DFT results

Task: estimate the DFT (r2SCAN) result for Si-terminated B20 CoSi(110) with a flat, clean surface (cut leaving the top layer 0.39 Å over a (Si) layer, smallest surface repeat unit) (remark: not checked against measurements; leaves out conduction by topological surface states).
Answer: fraction of electrons undergoing interband reflection 0.37

Task: estimate the DFT (r2SCAN) result for Si-terminated MnP-type NiSi(100) with a flat, clean surface (cut with its top layer 0.87 Å above the next (Ni) layer, primitive surface cell) (remark: not checked against measurements).
Answer: fraction of electrons undergoing interband reflection 0.23